Formula & Space group & Case & Method & Remark & Result \\
\hline
amorphous Ga-Zn-O with Ga:Zn = 1:2 & - & Ga atom (bonded to 4 O; 3.46 Å from the defect) at interstitial H (charge -1; as H on metal; nearest metals Ga at 1.6 Å, Zn at 2.9 Å, Zn at 3.1 Å, Ga at 3.2 Å and Zn at 3.4 Å) & r2SCAN meta-GGA & not checked against measurements; a learned potential made the glass; usually not the lowest form at this charge; without the cell's charged background, about 0.2 eV higher per unit of positive charge; with the core hole its sign may differ & initial-state gallium 1s core-electron binding energy minus its mean value in the film without defects -0.71 eV; Ga 1s binding energy shift without final-state effects, relative to the same atom in the absence of the defect 0.06 eV \\
ZnTe (F-43m) with Br on 3.12% of the Te sites (5.6×10²⁰ cm⁻³) & - & periodic array of neutral dopants, at the undoped r2SCAN+rVV10 lattice, no spin-orbit coupling & HSE06 on r2SCAN geometries & this method missed its lab check & BM shift (undoped host, RBA, same electron density n) 0.685 eV; optical mass for the same number of electrons added to the frozen bands of the undoped host 0.246 m₀; unscreened plasma energy of the undoped host in the rigid-band approximation at the same electron concentration 1.76 eV \\
gallium nitride (GaN) & - & Fe_Ga-Li_Ga associate, charge -1, spin 3, about Cs symmetry, nucleus: N with 3 Ga at 1.94 to 1.95 Å, 3.31 Å from the atom with the most spin & HSE06 hybrid DFT & a state with opposed spins is lower; not HSE06's ground state & isotropic part of the nitrogen-14 hyperfine tensor 4.79 MHz; nitrogen-14 anisotropic hyperfine parameter (A∥ − a)/2 6.07 MHz; CQ(¹⁴N) 4.36 MHz; asymmetry parameter η 0.02; Voronoi spin population of the atom 0.794 electrons; s-orbital spin population in the atom's PAW sphere 0.020 electrons \\
amorphous In-Ga-Zn oxide (In:Ga:Zn = 5:1:6) & - & O atom (neighbours Ga at 1.86 Å (which has 3 O), Zn at 1.96 Å (4 O), Zn at 2.02 Å (5 O), Zn at 2.03 Å (5 O); 2.9 Å from the defect) at an O vacancy (charge 0; the missing O was bonded to 1 In, 1 Ga and 2 Zn; nearest metals Ga at 1.4 Å, Zn at 1.6 Å, Zn at 1.7 Å, In at 2.7 Å and Zn at 3.3 Å) & HSE06 ΔSCF on r2SCAN geometries & not checked against measurements; a learned potential made the glass & O 1s BE shift vs. mean O BE of the defect-free film 0.61 eV \\
h-BN & P6_3/mmc & C_N-Si_B associate, at the measured lattice, charge +1, spin 1/2, about Cs symmetry, nucleus: B with 3 N at 1.44 to 1.46 Å, 2.79 Å from the atom with the most spin & HSE06 hybrid DFT & - & e²qQ/h for ¹¹B 3.76 MHz; asymmetry parameter η 0.04; Voronoi spin population of the atom 0.008 electrons; local p-channel spin population (PAW-sphere projection) 0.005 electrons \\
SiCl2SiCl3* dissociation into SiCl3* + SiCl2* on the silicon-terminated (210) surface of HfSi (b < c < a setting) & - & - & optB88-vdW//rev-vdW-DF2 & the same calculation in rev-vdW-DF2 missed its lab check; the saddle is mainly another motion than the bond's breaking; further bonds break past the saddle & ETS − EIS, with the adsorbed reactant as initial state 0.78 eV \\
4H-CSi & P6_3mc & Mg_Si-Si_C associate, 4H polytype, charge -1, C3v symmetry, local vibrational mode: the 4th highest of 4, mostly of atoms other than the defect's Mg, in a phonon gap & r2SCAN meta-GGA & - & fraction of the mode's kinetic energy on a C atom 2.03 Å from the defect's Mg atom (largest fraction among 3 such atoms) 0.21; 2nd largest fractional contribution to the mode kinetic energy among the 3 C neighbours 2.03 Å away from the Mg of the defect 0.18; mode KE fraction on one C at 2.03 Å from defect Mg (3rd highest of 3 values) 0.15; mode KE fraction on one C (2.40 Å from defect Mg) 0.13; mode KE fraction on one Si (2.63 Å from defect Mg) 0.04; fraction of the mode's kinetic energy on a Si atom 2.62 Å from the defect's Mg atom (larger fraction of 2 such atoms) 0.04 \\
amorphous In-Zn-O with In:Zn = 5:1 & - & O atom (bonded to 4 In; to 3 In without the defect; 3.68 Å from the defect) at an O vacancy with one H 2.8 Å away (charge -1; as H on metal; the missing O was bonded to 3 In; the metals nearest to the vacant site are In at 1.5 Å, In at 1.9 Å, In at 2.3 Å, In at 2.8 Å and In at 3.4 Å) & r2SCAN meta-GGA & not checked against measurements; a learned potential made the glass; metals trap two of the electrons, and in HSE06 such forms are almost never as stable as charge +1; without the cell's charged background, about 0.2 eV higher per unit of positive charge; with the core hole its sign may differ & initial-state oxygen 1s core-electron binding energy minus its mean value in the film without defects -0.01 eV; O 1s binding energy shift without final-state effects, relative to the same atom in the absence of the defect -0.01 eV \\
molybdenum carbide (Mo2C) & Pbcn & vacancy-mediated migration of zinc, on Mo's site, paired with a vacancy of Mo, axes a < c < b & PBEsol on r2SCAN geometries & the same calculation in r2SCAN missed its lab check & extrinsic diffusion activation energy (fixed vacancy concentration) 2.65 eV \\
amorphous multicomponent oxide with In, Ga and Zn cations in a mole ratio of 4:2:3 & - & In atom (neighbours O at 2.14, 2.15, 2.18, 2.23, 2.23 and 2.37 Å; nearest metal Zn at 3.02 Å; 4.8 Å from the defect) at an O vacancy with one H 2.8 Å away (charge 0; as H on metal; the missing O was bonded to 2 In and 1 Ga; the metals nearest to the vacant site are Ga at 1.8 Å, Ga at 2.3 Å, In at 2.4 Å, Zn at 2.5 Å and In at 2.9 Å) & LAK on r2SCAN geometries & a learned potential made the glass; it may ionize in a larger cell; this form is never the stable one in HSE06 & s-orbital spin population in the atom's PAW sphere 0.003 electrons; l = 1 projected spin population in the atom's PAW augmentation sphere 0.002 electrons; l = 2 spin population in the atom's PAW augmentation sphere 0.001 electrons \\
amorphous In-Zn-O with In:Zn = 1:1 & - & O atom (bonded to 1 In and 2 Zn at 1.85 to 2.02 Å), defect-free, quenched sample 6 & r2SCAN meta-GGA & such values missed their lab check; a learned potential made the glass & ¹⁷O quadrupole coupling constant (C_Q) 4.88 MHz; electric field gradient asymmetry parameter 0.12 \\
amorphous In-Ga oxide (In:Ga = 2:1) & - & O atom (bonded to 3 In at 2.03 to 2.11 Å) (the higher in coupling of 2 such), defect-free, quenched sample 7 & r2SCAN meta-GGA & such values missed their lab check; a learned potential made the glass & ¹⁷O quadrupole coupling constant (C_Q) 5.57 MHz; electric field gradient asymmetry parameter 0.27 \\
NH2NH(ads) on Cl-precovered Mo(321) with an Cl areal density of 7.2 × 10^14 cm⁻² & - & 1.11 nm² cell & rev-vdW-DF2 & this method missed its lab check on clean surfaces & ΔE_form (ref. NH3(g) and H2(g)) 0.16 eV; adsorption energy penalty vs. the clean surface (positive = weaker binding) 0.50 eV \\
hydrogen-terminated germanium (100)-(2×1) with one hydrogen atom at each end of every dimer & - & band of the C-C stretch of CH3 bonded to C (mixed with the rock of CH3 bonded to C; one mode per cell) at the reacting site after the step Ge-H* + Hf(NEtMe)4 → Ge-NEtMe* + HfH(NEtMe)3, 1.3 nm² cell & rev-vdW-DF2 & not checked against measurements; the product may have lower forms & out-of-plane IR intensity per cell 0.3 km/mol \\
SiO2/Si(001) & - & regular Si-Si bond with added F (charge -1; 0.3 Å into the amorphous SiO2 from the interface; nearest its centre are Si at 1.3 Å, Si at 1.7 Å and F at 1.9 Å) in a stack & PBEsol on HSE06 geometries & atoms' shifts narrowly missed their lab check; one small model of the interface; the passivant doesn't stay bonded at the defect & Si 2p ΔBE due to the defect (initial state, single atom, r = 1.3 Å from the defect centre) -0.42 eV; Si 2p ΔBE due to the defect (initial state, single atom, r = 1.7 Å from the defect centre) -0.36 eV; O 1s ΔBE due to the defect (initial state, single atom, r = 2.0 Å from the defect centre) -0.63 eV; O 1s ΔBE due to the defect (initial state, single atom, r = 2.2 Å from the defect centre) -0.46 eV; Si 2p ΔBE due to the defect (initial state, single atom, r = 2.6 Å from the defect centre) -0.57 eV; defect-induced initial-state O 1s binding-energy shift for one atom 2.8 Å from the defect center (lower-valued of 2 site types at that distance) -0.46 eV \\
gaseous WCp & - & name: (cyclopentadienyl)tungsten & G0W0@ωB97X-D3(BJ)//ωB97X-D3(BJ) & not checked against measurements; a ground state's spin is unsure; a structure keeps a stray imaginary mode & ionisation energy of occupied level 7, counted from the highest, degenerate levels grouped 10.1 eV; ionisation energy of occupied level 8, counted from the highest, degenerate levels grouped 13.4 eV; ionisation energy of occupied level 9, counted from the highest, degenerate levels grouped 13.5 eV; ionisation energy of occupied level 10, counted from the highest, degenerate levels grouped 13.6 eV; ionisation energy of occupied level 11, counted from the highest, degenerate levels grouped 13.8 eV; ionisation energy of occupied level 12, counted from the highest, degenerate levels grouped 14.3 eV \\
the reaction Rh(acac)(cod)* + O* → Rh(CH3C(O)CHC(CH2)O)(cod)* + OH* on Rh(100) & - & acac: acetylacetonate, cod: 1,5-cyclooctadiene & rev-vdW-DF2 & this method missed its lab check & activation energy relative to the separately adsorbed reactants 0.96 eV \\
HfSi2 & Cmcm & free-standing 1.7 nm thick (010) film, 11 atomic layers, both faces Si-terminated and cut 2.10 Å above the next Hf layer, 300 K, current along [001], by projection on atomic spheres & r2SCAN meta-GGA & - & fraction of the ballistic conductance carried by layer 1 from the top (Si) 17.1 %; fraction of the ballistic conductance carried by layer 2 from the top (Hf) 16.3 %; fraction of the ballistic conductance carried by layer 3 from the top (Si) 2.8 %; fraction of the ballistic conductance carried by layer 4 from the top (Si) 2.3 %; fraction of the ballistic conductance carried by layer 5 from the top (Hf) 9.7 %; fraction of the ballistic conductance carried by layer 6 from the top (Si) 3.6 % \\
amorphous multicomponent oxide with In, Ga and Zn cations in a mole ratio of 2:2:1 & - & O atom (neighbours Ga at 1.95 Å (which has 5 O), Ga at 2.01 Å (5 O), In at 2.18 Å (6 O), In at 2.42 Å (5 O)), defect-free, quenched sample 5, 1 eV broadening, energy scale calibrated to ZnO's measured peak & LAK with a full core hole on r2SCAN geometries & such values missed their lab check; a learned potential made the glass & O K-edge absorption onset at a cross section of 0.25 Mb 532.07 eV; O K-edge XAS centroid (528–548 eV) 538.42 eV; E_peak (O K-edge XAS, peak 1 of 2) 533.8 eV; photon energy of O K-edge absorption peak 2 of 2 539.3 eV \\
α-Al2O3 & R-3c & La on Al's site next to interstitial Cu, charge +3, spin 1, about C1 symmetry, nucleus: Al with 6 O at 1.80 to 1.98 Å and 1 Cu at 2.27 Å, 2.27 Å from the atom with the most spin & PBEsol on HSE06 geometries & the isotropic part lacks core polarization & isotropic hyperfine parameter a for ²⁷Al -4.86 MHz; b(²⁷Al) = (A∥ − A_iso)/2 0.64 MHz \\
reaction TiCp2(NH)* → TiCp2* + NH* on N/Ti-terminated TiN(100) & - & - & rev-vdW-DF2 & this method puts whole depositions too far uphill & surface reaction energy ΔE, each adsorbate in its own cell 2.14 eV \\
amorphous Ga2O3 & - & O atom (bonded to 3 Ga at 1.88 to 1.96 Å), defect-free, quenched sample 7 & r2SCAN meta-GGA & such values missed their lab check; a learned potential made the glass & ¹⁷O quadrupole coupling constant (C_Q) 4.43 MHz; electric field gradient asymmetry parameter 0.86 \\
InSb:N (F-43m, N_N = 4.5×10²⁰ cm⁻³, 3.12% of Sb sites) & - & periodic array of neutral dopants, at the undoped r2SCAN+rVV10 lattice, no spin-orbit coupling & r2SCAN meta-GGA & not checked against measurements; the doped cell's gap is inverted; the doped cell is a semimetal & energy of the lowest split conduction-band-edge level in the doped crystal relative to the undoped edge -0.550 eV; spectral weight of the lowest level of the split conduction band edge 61 %; change in energy on doping of the second-lowest level arising from the conduction band edge splitting 0.485 eV; spectral weight carried by the second-lowest level arising from the conduction-band-edge splitting 28 % \\
unpassivated θ-TaN(0001), Ta-terminated & - & ordered monolayer of the carboxylic acid C7H6O2 (R-COOH → RCOO* + ½ H2, R = phenyl), 4.48 molecules per nm², 2 per cell & rev-vdW-DF2 & a carboxylate has bent over, and binds through its carbon too; a packing with broken molecules is lower, so the layer may not last & average number of bonds anchoring the adsorbate to the surface 8 per molecule; mean C_ads–Ta_surf bond length 2.41 Å; mean O_ads–Ta_surf bond length 2.29 Å \\